First-principles data

Crystal, Space group, Theory, Average distance from the Mo site to its 6 nearest neighbors [Å]
MoVS₃Se, Pm, r2SCAN+rVV10, 2.461
MoSnSSe₃, Cm, r2SCAN+rVV10, 2.543
Cr₂MoMnO₈, Cm, DFT-r2SCAN, 1.939
Sr3MoS6, C2/m, DFT-HSE06, 2.378
CrMoN₂, Cm, DFT-PBEsol, 2.124
HfTaMo₂O₈, C2/m, DFT-r2SCAN, 2.068
Ba₂Mo₃O₈, C2/m, DFT-r2SCAN, 2.057
Mo2P3, C2/m, DFT-r2SCAN, 2.458
Ca₂MoRuO₆, C2/m, DFT-r2SCAN, 2.004
MoSSe, Pm, r2SCAN+D3(BJ), 2.464
TaMo₂S₃Se₃, Cm, r2SCAN+rVV10, 2.525
Ge2MoTe4, C2/m, DFT-r2SCAN, 2.761